Calculated properties

Q: What does SevenNet-0 (machine-learned potential) give for rhombohedral Co<sub>3</sub>PO<sub>7</sub> (R3m) (remark: not the ground state)?
A: The lowest optical phonon frequency at Γ (imaginary shown as negative) is -38.84 cm^-1.

Task: estimate the PET-OMat-S (machine-learned potential) result for tetragonal Hf<sub>4</sub>CoNi<sub>3</sub>Ge<sub>4</sub> (I-42m) (remark: without LO-TO splitting).
Answer: highest Γ-point phonon frequency 261 cm^-1

Task: estimate the DFT-PBEsol result for a 2D form of ZrSnSSe<sub>3</sub> (uniaxially strained in-plane by +2%, normal to a shortest lattice vector).
Answer: theoretical band gap E<sub>g</sub> 0.00 eV

Task: estimate the mBEEF result for tetragonal V<sub>2</sub>Sn (I4/mmm) (+3% equibiaxial strain in (001)).
Answer: N(E) within ~0.2 eV of E<sub>F</sub> 0.563 states/eV per atom, average Fermi velocity 3.183 10⁵ m/s, strain energy 18.86 meV/atom and mean in-plane stress σ<sub>∥</sub> (positive = tensile) 6.797 GPa

Task: estimate the MACE-MPA-0 (machine-learned potential) result for orthorhombic InAlPAs (Pmn2<sub>1</sub>).
Answer: heat of formation -0.38 eV atom⁻¹

Task: estimate the MS-B86bl result for tetragonal CmSe<sub>2</sub> (P4/nmm) (remark: doubtful: it includes the strain energy of another functional's geometry).
Answer: heat of formation -1.46 eV atom⁻¹

Task: estimate the BEEF-vdW result for monoclinic Li<sub>4</sub>Sr<sub>4</sub>As<sub>3</sub>P (Pm) (2 GPa).
Answer: theoretical lowest direct band-gap energy E<sub>dir</sub> 1.176 eV

Task: estimate the PBEsol+DMFT result for orthorhombic Fe<sub>5</sub>Co<sub>6</sub>Ga (Cmmm) ([001]–[010] shear strain: +1.5%).
Answer: max. long-lived d moment (PM state) 2.436 Bohr magnetons and maximum short-time (τ = 0) d-shell moment 2.688 Bohr magnetons

Task: estimate the DFT (r2SCAN) result for orthorhombic GaAl<sub>4</sub>N<sub>5</sub> (Imm2) (keeping the InAl<sub>4</sub>N<sub>5</sub> lattice).
Answer: bulk modulus B<sub>0</sub> 162 GPa

Task: estimate the DFT-PBEsol result for tetragonal CsAuSe<sub>2</sub> (P4/mbm) (2 GPa).
Answer: electron effective mass 0.48 m0

Q: What does DFT (LDA) give for Ti3Sn (Pm-3m) (+0.8% biaxial strain in the (001) plane) (remark: doubtful: the average over energy may be far from the value at the Fermi level itself, and can even change the other way)?
A: The N(E) within ~0.2 eV of E<sub>F</sub> is 1.443 states/eV per atom.

Task: estimate the WC result for Au4Cu (I4/mmm).
Answer: N(E) within ~0.2 eV of E<sub>F</sub> 0.306 states/eV per atom

Task: estimate the DFT (r2SCAN) result for SrRh4P3 (P4/mmm).
Answer: atomic volume 16.7 Å^3/atom

Q: What does DFT (r2SCAN) give for tetragonal Ba<sub>2</sub>ScN<sub>4</sub> (I4/mmm) (keeping the Ba<sub>2</sub>ScO<sub>4</sub> lattice)?
A: The N(E) within ~0.2 eV of E<sub>F</sub> is 0.942 states/eV per atom.

Q: What does DFT-PBEsol give for hexagonal Na<sub>3</sub>Sc<sub>3</sub>Ga<sub>2</sub>N<sub>6</sub> (P-6) (+0.8% equibiaxial strain in (0001))?
A: The strain energy is 0.785 meV/atom and the mean in-plane stress σ<sub>∥</sub> (positive = tensile) is 1.314 GPa.

Task: estimate the DFT-PBEsol result for La2Fe17 (R-3m) (+1% biaxial strain in the (0001) plane).
Answer: out-of-plane strain ε<sub>⊥</sub> for the (0001) orientation -1.024 %

Task: estimate the PET-MAD-S 1.6 (machine-learned potential) result for ScZr4In (Cmmm).
Answer: Voigt–Reuss–Hill shear modulus 30.70 GPa, Hill-averaged Young's modulus 80.84 GPa, ν<sub>VRH</sub> 0.317, polycrystalline longitudinal elastic wave velocity v<sub>l</sub> 4.261 km/s, transverse sound velocity v<sub>t</sub> of the polycrystalline aggregate 2.207 km/s and Θ<sub>D</sub> (elastic) 258.5 K

Task: estimate the hybrid DFT (HSE06) result for tetragonal LaScOS<sub>2</sub> (P4/nmm).
Answer: theoretical lowest direct band-gap energy E<sub>dir</sub> 1.106 eV and median optical excitation energy 6.563 eV

Q: What does DFT-PBEsol give for cubic Pd<sub>7</sub>Ge (Fm-3m)?
A: The heat of formation is -0.22 eV atom⁻¹.

Task: estimate the PET-MAD-S 1.6 (machine-learned potential) result for GeSc2S2Te2 (Imm2) (+1.5% uniaxial strain along [010]).
Answer: atomic volume 25.5 Å^3/atom

Q: What does DFT-PBEsol give for cubic AuCdSb (P2<sub>1</sub>3)?
A: The mass density is 9.998 g/cm^3, the mean distance to the closest neighbouring atom is 2.776 Å, the lattice parameter a is 6.592 Å and the mean Cd-site bond distance (CN = 4) is 2.827 Å.

Task: estimate the WC result for scheelite-type CaMoO<sub>4</sub> (I4<sub>1</sub>/a) ([110]–[001] shear strain: +2.25%) (remark: doubtful).
Answer: directionally averaged hole effective mass (harmonic mean) 2.078 m0

Task: estimate the DFT (r2SCAN) result for rhombohedral Fr<sub>4</sub>HgP<sub>2</sub> (R-3m).
Answer: stiffness matrix element C13 7.12 GPa, stiffness matrix element C33 29.81 GPa, stiffness matrix element C44 4.53 GPa, ν<sub>VRH</sub> 0.311, polycrystalline longitudinal elastic wave velocity v<sub>l</sub> 1.939 km/s and transverse sound velocity v<sub>t</sub> of the polycrystalline aggregate 1.015 km/s

Q: What does MACE-MPA-0 (machine-learned potential) give for cubic Ca<sub>2</sub>AlSbO<sub>6</sub> (Fm-3m)?
A: The Voigt–Reuss–Hill shear modulus is 97.73 GPa, the Hill-averaged Young's modulus is 244.1 GPa, the stiffness matrix element C11 is 276.6 GPa, the stiffness matrix element C12 is 104.5 GPa, the stiffness matrix element C44 is 106.4 GPa and the ν<sub>VRH</sub> is 0.249.

Task: estimate the DFT-PBEsol result for Ba5Hg (C2/m).
Answer: bulk modulus B<sub>0</sub> 11 GPa

Q: What does r²SCAN+D3(BJ) give for trigonal HfVSn<sub>3</sub>S<sub>10</sub> (P3m1)?
A: The maximum atom-resolved spin moment is 1.439 Bohr magnetons.

Task: estimate the hybrid DFT (HSE06) result for MnPSiO (Pmc21).
Answer: net magnetic moment μ 1.04 Bohr magnetons per atom

Task: estimate the HSEsol result for hexagonal TaW<sub>3</sub>Se<sub>8</sub> (P-6m2).
Answer: N(E) within ~0.4 eV of E<sub>F</sub> 0.152 states/eV per atom

Task: estimate the DFT-PBEsol result for TiNiCo2 (P4/mmm) (at 5 GPa).
Answer: theoretical band gap E<sub>g</sub> 0.00 eV

Q: What does HSE06+D3(BJ) give for trigonal Zn<sub>2</sub>Al<sub>2</sub>Te<sub>5</sub> (P-3m1) (remark: doubtful: it includes the strain energy of another functional's geometry)?
A: The heat of formation is -0.37 eV atom⁻¹.

Task: estimate the hybrid DFT (HSE06) result for cubic Sc<sub>6</sub>MgZnO<sub>2</sub> (Fm-3m) (-0.8% equibiaxial strain in (110)).
Answer: atomic volume 17.0 Å^3/atom

Task: estimate the vdW-DF2 result for trigonal Zr<sub>3</sub>Si<sub>5</sub>C<sub>8</sub> (P3m1) (remark: doubtful: it includes the strain energy of another functional's geometry).
Answer: heat of formation -0.10 eV atom⁻¹